First-principles data

hybrid DFT (HSE06) gives a Si atom (bonded to 2 O at 1.63 to 1.66 Å, 1 N at 1.72 Å and 1 Si at 2.30 Å; 1.4 Å from the defect's centre; 0.5 Å into the amorphous SiO2 from the interface) at an O vacancy (charge 0; 0.2 Å into the amorphous SiO2 from the interface) in a stack of SiO2/Si3N4 (remark: one small model of the interface) an intrinsic-atomic-orbital (IAO) charge of Si (ground state) of 1.33 e.